Computed values

formula  symmetry  functional  largest atomic magnetic moment [μ_B]  saturation magnetization [T]  magnitude of the spin polarization at the Fermi level [%]  min(E_non-FM) − E_FM [meV per magnetic atom]
ZrMnRu4Ga4  P4/mmm  r2SCAN meta-GGA  3.75  0.00  0.00  -133